Within r²SCAN, an In atom (bonded to 6 O; 3.08 Å from the defect) at interstitial H (charge +1; as a hydroxyl; nearest metals Ga at 2.4 Å, Zn at 2.4 Å, In at 3.1 Å, Ga at 3.3 Å and Ga at 3.3 Å) in amorphous InGaZnO4 of low density (5.24 g/cm³) (remark: such values missed their lab check, which had only other elements; a learned potential made the glass) is found to have a ¹¹⁵In nuclear quadrupole coupling constant (C_Q) of -198 MHz and an electric-field-gradient (EFG) asymmetry η of 0.86.